Formula & Symmetry & Functional & Remark & Electron effective mass m* [m0] & lab value \\
\hline
Sr3IrC3P2N & Pm & DFT (PBEsol) & doubtful: the gap is so narrow that the bands may be inverted & 2.10 & - \\
YOBr & R-3m, No. 166 & r²SCAN+D3(BJ) & - & 1.22 & - \\
Hg2Zn5Te7 & I-4m2, No. 119 & DFT (PBEsol) & - & 0.04 & - \\
Sr2CuSb & Fm-3m & DFT (PBEsol) & doubtful: the gap is so narrow that the bands may be inverted & 0.15 & - \\
SiO2 & P6322, No. 182 & r²SCAN+rVV10 & - & 0.56 & SiO2 (amorphous): electron mass = 0.5 m_e (film, tunnelling effective mass, thermally grown thin oxide, Fowler-Nordheim tunnelling) \\
C18H12As4 & P-1, No. 2 & r²SCAN+D3(BJ) & doubtful: the cells may differ in a second way, such as a distortion that only some of them made, so their differences needn't come from the stated change & 0.72 & - \\
YBO3 & R-3c, No. 167 & DFT (PBEsol) & - & 1.09 & - \\
OsCuC5N6O & I4mm & LAK & doubtful & 2.73 & - \\